| Formula | Space group | Case | Theory | Remark | Substitution energy E_sub [eV] |
|---|---|---|---|---|---|
| CaGeHfO₅ | C2/c, monoclinic | Cl-on-O substitution (ClO) (site 1 of 3), 1 out of 20 | r²SCAN | - | 4.54 |
| Mn₄NbTi₃ | Pmmm, orthorhombic | Ta-on-Ti substitution (TaTi) (14-fold site), 1 out of 12 | OFR2 | doubtful: it includes the strain energy of another functional's geometry | -0.14 |